Simulation summary

DD-PBE0 on HSE06 geometries gives a Zn(Si)-Fe(i) pair in diamond cubic Si (defect charge -1, electron spin 3/2, point symmetry close to C_3v) a total iron spin population of 2.57 electrons, a total silicon spin population of 0.37 electrons and a total zinc spin population of 0.06 electrons. HSE06 gives Fe on Ga's site next to a vacancy of N in wurtzite GaN [P63mc] (charge 0, spin 2, about Cs symmetry) a total iron spin population of 3.68 electrons, a total gallium spin population of 0.06 electrons and a total nitrogen spin population of 0.26 electrons. r2SCAN on HSE06 geometries gives the Fe(Hf) defect in baddeleyite-type HfO2 (q = 0, S = 2, approximate C1 symmetry) (remark: the ground state is unsure) a total iron spin population of 3.55 electrons, a total hafnium spin population of 0.04 electrons and a total oxygen spin population of 0.42 electrons.